Simulation summary

ordered GaP0.25As0.5Sb0.25 (Cm) by PBEsol => cell volume per atom 23.4 Å3/atom
TaVC2 (I4_1/amd), uniaxially strained by -2% along [100] by PBEsol => cell volume per atom 9.9 Å3/atom
Cd2Si2P3I3 (Cm) by rev-vdW-DF2 => theoretical density 5.003 g cm⁻³, nearest-neighbor distance averaged over all atoms 2.596 Å, cell length a 20.84 Å, lattice parameter b 3.736 Å, unit-cell parameter c 6.565 Å, β (conventional cell) 101.5 °
SnIn (P6_3/mmc), -1% isotropic strain within the (11-20) plane by PBE+D3(BJ) (remark: doubtful) => density of states N(E) averaged over approximately E_F ± 0.2 eV 0.567 states/eV per atom, Fermi-surface average of v_F 10.49 10⁵ m/s, strain energy 0.748 meV atom⁻¹
LiCa4GaAs4 (Cm), +0.8% uniaxial strain along [001] by PET-OMat-S (machine-learned potential) (remark: without LO-TO splitting) => ω_max(Γ) 455 cm^-1
AgMo3 (Pm-3m) by PBEsol => cell volume per atom 15.4 Å3/atom
TaSi3C4 (P3m1) by revTPSS (remark: doubtful: it includes the strain energy of another functional's geometry) => E_form -0.19 eV atom⁻¹
trigonal Te (P3121), +2% biaxial strain in the (0001) plane by r2SCAN+D4 => frequency of the lowest Γ-point optical mode (negative values denote imaginary frequencies) 84.71 cm^-1